First-principles data

| compound | symmetry | case | experimental value | functional | remark | result |
|---|---|---|---|---|---|---|
| Ge6MgRh4 | I-42m | (001) surface plane, t_film = 9.0 Å | - | rev-vdW-DF2 | doubtful: it includes the strain energy of another functional's geometry | surface energy 1.37 J/m2 |
| OSZn2 | I-42d | - | - | r2SCAN meta-GGA | - | mean electron mass 0.18 m_e |
| K2Pd3Te4 | Fmmm | - | - | PBEsol+DMFT | - | largest lasting moment of a d shell in the paramagnet 0.015 μB; largest instantaneous moment of a d shell 0.711 μB |
| BaLaNbO6Zn | P1 | neutral O vacancy (site 5 of 6), 40 atoms per supercell | - | HSE06 hybrid DFT | - | theoretical widest gap near the Fermi level 2.558 eV; theoretical gap between filled and empty levels 2.558 eV |
| SrMg2Sn2 | P4/nmm | (100) surface, 7.1 Å film | - | MS-PBEl | - | electron affinity 2.78 eV |
| Pb3SrTe4 | Cmmm | - | - | HLE16 | - | theoretical widest gap near the Fermi level 1.719 eV; theoretical gap between filled and empty levels 1.719 eV |
| GaHf4N2 | P21/m | neutral Hf vacancy (3-fold site), 28 atoms per supercell | - | DFT (PBEsol) | doubtful: it relaxed to a cell whose proportions differ from the given one's by over 8% | density of states within about 0.4 eV of the Fermi level 0.339 states/eV per atom |
| Mg2ZnO3 | P-3m1 | neutral Zn vacancy, 24-atom cell, from the pure elements | - | r2SCAN meta-GGA | - | defect formation energy 5.98 eV |
| Cu5Rh | Cmmm | neutral Rh antisite on the Cu site (site 3 of 3), 36 atoms per supercell | - | r2SCAN meta-GGA | - | density of states within about 0.4 eV of the Fermi level 0.593 states/eV per atom |
| Ca2Ga3Pd4Sb | P-4m2 | neutral Pd vacancy (site 2 of 3), 30-atom cell, chemical potentials of the pure elements | - | HSE06 hybrid DFT | doubtful: it includes the strain energy of another functional's geometry | defect formation energy 1.47 eV |
| MgSnBi2 | I-42d | (110) surface, 11.9 Å film | - | r2SCAN meta-GGA | - | ionization energy 4.58 eV |
| Co2PtW | I-4m2 | (100) surface plane, t_film = 7.3 Å | - | r2SCAN+rVV10 | - | theoretical band gap 0.00 eV |
| Au2Cu | I4/mmm | - | - | DFT (PBEsol) | - | energy of formation -0.05 eV/atom |
| AgAlS2 | P3m1 | As substituting for Ag, 1 in 9 | - | HSE06 hybrid DFT | doubtful: it includes the strain energy of another functional's geometry | substitution energy 1.92 eV |
| ordered Ba0.5Sr1.5Cu | C2/m | - | - | r2SCAN meta-GGA | - | energy of formation -0.03 eV/atom |
| CsNaSe | P4/nmm | neutral Na vacancy, 24-atom cell | - | MS0 | - | net spin moment of the cell 0.999 μB; largest spin moment on one atom 0.133 μB |
| zinc-blende cadmium selenide | F-43m | Te atom occupying a Cd lattice site, x_Te = 12.5% | undoped CdSe (zincblende, F-43m): band gap = 1.7 eV (300 K) | HSEsol | - | theoretical widest gap near the Fermi level 0.452 eV; theoretical gap between filled and empty levels 0.452 eV |
| B1 lead telluride | - | neutral Pb vacancy, 32 atoms per supercell | - | DFT (PBEsol) | doubtful | net spin moment of the cell 0.484 μB; largest spin moment on one atom 0.037 μB |
| Al2Rh2Si | P-3m1 | - | - | r2SCAN meta-GGA | - | lattice constant a 4.059 Å; lattice constant c 5.176 Å; density 6.471 g/cm³; mean distance to the nearest neighbour 2.493 Å; mean distance from Si to its 6 nearest neighbours 2.468 Å |
| Cu2La3Zn7 | C2/m | - | - | HSE06 hybrid DFT | - | density of states within about 0.4 eV of the Fermi level 0.496 states/eV per atom |
| B2Ti2W | P4/mbm | - | - | DFT (PBEsol) | - | density of states within about 0.2 eV of the Fermi level 0.462 states/eV per atom; shear modulus (Hill average) 178.2 GPa; Young's modulus (Hill average) 430.4 GPa; elastic constant C11 506.4 GPa; elastic constant C12 128.3 GPa; elastic constant C13 130.6 GPa |
| CdZnO2 | Pna21 | (100) surface, 14.7 Å film | - | HSE06 hybrid DFT | - | theoretical band gap 1.68 eV |
| PtRh2 | Pnma | (100) surface plane, t_film = 8.1 Å | - | AM05 | doubtful: it includes the strain energy of another functional's geometry | surface energy 2.82 J/m2 |
| GeSi2Y6Zn3 | C2/m | - | - | r2SCAN meta-GGA | - | density 5.391 g/cm³; mean distance to the nearest neighbour 3.056 Å; lattice constant a 10.15 Å; lattice constant b 6.874 Å; lattice constant c 7.817 Å; β of the conventional cell 104.2 ° |
| Al4As3InP2 | Cm | neutral As vacancy (site 3 of 3), 30 atoms per supercell | - | HSE06 hybrid DFT | doubtful: a missing or small moment may come from starting with too little spin, or none | theoretical widest gap near the Fermi level 1.425 eV; theoretical gap between filled and empty levels 0.000 eV; net spin moment of the cell 0.000 μB; largest spin moment on one atom 0.000 μB |
| PoSe3 | Im-3m | In atom occupying a Po lattice site, site fraction 1/16 | - | r2SCAN+rVV10 | doubtful: the k-mesh, or the interpolation on it, may be too coarse | density of states within about 0.4 eV of the Fermi level 0.419 states/eV per atom |
| Hf2S5SeTi | - | 2D sheet | - | LAK | - | ionization energy 6.44 eV |
| Co4Ti3V | P4/mmm | (110) surface plane, t_film = 8.3 Å | - | DFT (PBEsol) | - | density of states within about 0.2 eV of the Fermi level 1.008 states/eV per atom; spin polarisation near the Fermi level 22.91 %; largest spin moment on one atom 0.943 μB |
| 2H-MoS2 | P63/mmc | Cu substituting for Mo, 25% Cu | - | r2SCAN meta-GGA | doubtful | net spin moment of the cell 0.131 μB; largest spin moment on one atom 0.034 μB |
| Cd2Hg2STe3 | R3m | (11-20) surface plane, t_film = 9.0 Å | - | PBEsol+D3(BJ) | - | electron affinity 3.99 eV |
| FHMgO | Pmn21 | - | - | DFT-LDA | - | energy of formation -2.79 eV/atom |
| Au2BiSr2 | P4/mbm | Pt atom occupying an Au lattice site, site fraction 1/12 | - | r2SCAN-L | - | density of states within about 0.4 eV of the Fermi level 0.516 states/eV per atom |